First-principles data

With DFT (r2SCAN), we obtain for an In atom (with a share of the trapped electrons; neighbours O at 2.14, 2.21, 2.22 and 2.32 Å; nearest metal In at 2.97 Å; 3.24 Å from the defect) at interstitial H (charge -1; as a hydroxyl; nearest metals Zn at 2.5 Å, Zn at 2.6 Å, In at 2.7 Å, In at 2.8 Å and In at 2.9 Å) in amorphous In-Zn-O with In:Zn = 2:1 (remark: such values missed their lab check, which had only other elements; a learned potential made the glass; metals trap two of the electrons, and in HSE06 such forms are almost never as stable as charge +1; includes a lasting rearrangement of the glass) a quadrupole coupling C_Q of ¹¹⁵In of -199 MHz and a field-gradient asymmetry η of 0.70.